DFT results

When the B20 CoSi(001) / 7 atomic planes of N-terminated rock-salt TiN(111) / B20 CoSi(001) junction (listed from the bottom up, matched at 5:12:5 surface cells, strained by up to 2.4%, each crystal's close-packed rows turned from the last one's by 7° then 7°) is calculated with r2SCAN (remark: an idealized interface), the net Bader charge on the lower CoSi per unit interface area is 7.8 e/nm², the electrons lost per unit area by the TiN (Bader analysis, negative if gained) is -15.6 e/nm² and the Bader net charge per unit area, upper CoSi is 7.8 e/nm².